Calculated properties

r²SCAN run on ReV3Hf2 (P6_3/mmc) finished: magnetic moment = 0.0 μ_B/atom
r²SCAN run on Lu3InCr6O24 (C2) finished: bulk modulus B = 72 GPa
r²SCAN run on SnPbO3 (R-3), (0001) slab finished: ionization potential = 5.3 eV
r²SCAN run on Zr3NbCu8Si8 (P4/mmm) finished: mass density = 6.49 g/cm^3, formation energy ΔEcp relative to the most competing phases = 65 meV atom⁻¹, cohesive energy per atom = 5.01 eV atom⁻¹, electronic DOS g(EF) = 0.36 per eV per atom
r²SCAN run on Hf3Te2O12 (Ia-3d) finished: computed Eg^dir = 3.34 eV
r²SCAN run on KB9As2P8 (C222) finished: V/N = 13 A^3/atom
HSEsol run on LuP2O2N3 (P2_1/c) finished: computed energy band gap = 5.2 eV
r²SCAN run on CuNa2SbSe4 (I-4), (101) slab finished: specific surface energy = 0.2 J/m²